[DFT-r2SCAN] triclinic Fe3Cr5S12 [P1, no. 1]: density = 3.71 g/cm³, energy above competing phases = 39 meV/atom, cohesive energy = 4.17 eV/atom
[DFT-PBEsol] rhombohedral MnGeF6 [R-3, no. 148]: density = 3.79 g/cm³
[r2SCAN+rVV10] triclinic chlorine monofluoride [P1, no. 1], no spin: density = 2.02 g/cm³, cohesive energy = 1.52 eV/atom
[r2SCAN+rVV10] orthorhombic LuAcS3 [Pnma, no. 62]: density = 7.00 g/cm³, energy above competing phases = 19 meV/atom
[r2SCAN+rVV10] orthorhombic Na5LaSe4 [I222, no. 23]: density = 3.22 g/cm³, cohesive energy = 3.45 eV/atom
[DFT-r2SCAN] orthorhombic Sr3O2I2 [Pnma, no. 62]: density = 3.97 g/cm³, energy above competing phases = 68 meV/atom, cohesive energy = 4.44 eV/atom
[r2SCAN+rVV10] Dion–Jacobson layered perovskite rubidium calcium tantalate: density = 6.34 g/cm³, energy above competing phases = 44 meV/atom, cohesive energy = 6.86 eV/atom
[DFT-r2SCAN] rhombohedral BaMg3ThN4 [R-3m, no. 166]: density = 5.87 g/cm³, energy above competing phases = 134 meV/atom, cohesive energy = 4.60 eV/atom
[r2SCAN+rVV10] CsMn4AsTe3 [C2/m]: density = 4.54 g/cm³, cohesive energy = 3.48 eV/atom
[r2SCAN+rVV10] tetragonal niobium oxytrifluoride [I4, no. 79]: density = 4.11 g/cm³, energy above competing phases = 32 meV/atom, cohesive energy = 5.71 eV/atom
[DFT-PBEsol] tetragonal cobalt(II) selenide [I4/m, no. 87]: density = 7.43 g/cm³, states at Fermi level = 0.80 per eV per atom [experiment: CoSe (phase not stated): density 7.65 g/cm³ (hexagonal)]
[DFT-PBE] orthorhombic GdMg2Pd [Cmcm, no. 63]: density = 5.73 g/cm³, energy above competing phases = -17 meV/atom, cohesive energy = 3.12 eV/atom, states at Fermi level = 0.60 per eV per atom
[DFT-r2SCAN] CsCl-type TiRu: density = 8.53 g/cm³, energy above competing phases = -284 meV/atom, states at Fermi level = 0.23 per eV per atom
[DFT-PBE] cubic PrZn2 [Fd-3m, no. 227]: density = 7.18 g/cm³, energy above competing phases = 46 meV/atom, states at Fermi level = 0.48 per eV per atom
[DFT-r2SCAN] orthorhombic Na2Mg3Pb2 [Ibam, no. 72]: density = 4.90 g/cm³, cohesive energy = 2.07 eV/atom, states at Fermi level = 0.01 per eV per atom
[r2SCAN+U] ramsdellite MnO2 [Pnma]: density = 4.83 g/cm³, energy above competing phases = -67 meV/atom [experiment: density 4.83 g/cm³ (ramsdellite, measured specific gravity)]
[DFT-r2SCAN] antifluorite Mg2Ge [Fm-3m]: density = 3.12 g/cm³, energy above competing phases = -101 meV/atom, cohesive energy = 2.79 eV/atom [experiment: density 3.08 g/cm³ (antifluorite)]
[DFT-r2SCAN] AlB2-type ThNi2: density = 10.68 g/cm³, cohesive energy = 5.45 eV/atom, states at Fermi level = 1.08 per eV per atom
[r2SCAN+U] rhombohedral iron(III) fluoride [R32, no. 155]: density = 3.49 g/cm³ [experiment: FeF3 (D0_12, R-3c): density 3.52 g/cm³]
[DFT-r2SCAN] hexagonal LaBr3 [P63/m]: density = 4.94 g/cm³, energy above competing phases = -254 meV/atom, cohesive energy = 4.28 eV/atom [experiment: density 5.2 g/cm³ (single crystal), cohesive energy 4.32 eV per atom (heats of formation)]
[DFT-r2SCAN] orthorhombic Na5CoO2(CO3) [Pmm2, no. 25]: density = 2.50 g/cm³, energy above competing phases = 35 meV/atom, cohesive energy = 4.20 eV/atom
[DFT-r2SCAN] tetragonal Ca2ScCAs [P4/mmm, no. 123]: density = 3.34 g/cm³, cohesive energy = 4.40 eV/atom, states at Fermi level = 0.083 per eV per atom
[r2SCAN+rVV10] trigonal indium(III) selenide [P-3m1, no. 164]: density = 5.99 g/cm³, energy above competing phases = 20 meV/atom, cohesive energy = 3.33 eV/atom [experiment: In2Se3 (hexagonal): density 5.8 g/cm³ (298 K); In2Se3 (phase not stated): cohesive energy 3.05 eV per atom (heats of formation)]
[DFT-r2SCAN] tetragonal RbUBe4P4 [P4/mmm, no. 123]: density = 4.71 g/cm³, energy above competing phases = 28 meV/atom, cohesive energy = 4.11 eV/atom